Computed values

Mn₂CoPt₂Pd₃ (Amm2, orthorhombic) | PET-OMat-S (machine-learned potential) (remark: without LO-TO splitting) | highest optical phonon frequency at Γ: 214 cm⁻¹
Nb3CrC3 (R3m) | MS-PBEl (remark: doubtful: it includes the strain energy of another functional's geometry) | ΔHf: -0.4 eV atom⁻¹
FeCo₂Ni₂Pt (Amm2, orthorhombic), Amm2-type order, 50% pairs of dissimilar atoms | r2SCAN | cell volume per atom: 12 Å³/atom
Ta₃Nb₄Co₆ (R3̄m, rhombohedral) | MACE-MPA-0 (machine-learned potential) | GH: 85.15 GPa | VRH Young's modulus: 228.0 GPa | elastic stiffness coefficient c11: 364.8 GPa | elastic stiffness coefficient c12: 168.1 GPa | elastic stiffness coefficient c13: 168.8 GPa | elastic stiffness coefficient c33: 380.4 GPa
CdZrSi₂O₇ (C2, monoclinic), uniaxial [100] strain of -4.5%, laterally clamped | BEEF-vdW | hole eff. mass (directional harmonic avg.): 2.239 m0
Lu3Pb7 (Cmmm) | r2SCAN | ΔHf: -0.3 eV atom⁻¹
WNi₇ (Fm3̄m, cubic), +2.4% uniaxial strain parallel to [111] | SevenNet-l3i5 (machine-learned potential) | elastic strain energy: 6.405 meV/atom | uniaxial tensile stress (negative in compression): 7.539 GPa
K₂HgF₆ (Fm3̄m, cubic) | PET-MAD-S 1.6 (machine-learned potential) | bulk modulus B: 24 GPa
C₆FI₂N₃O₆ (C2, monoclinic) | r2SCAN+D4 | cell volume per atom: 16 Å³/atom
Y₄Al₃GaO₁₂ (P1̄, triclinic) | HSE06 | theoretical direct gap Eg,dir: 7.378 eV
Ba₂Mn₂Rh₂As₃P (C2, monoclinic) | r2SCAN+rVV10 | average DOS within approximately ±0.2 eV of the Fermi level: 0.557 states/eV per atom
Pd₂Pt₇AuAg (Cm, monoclinic), +1% (010) biaxial strain | WC | theoretical band gap: 0.0 eV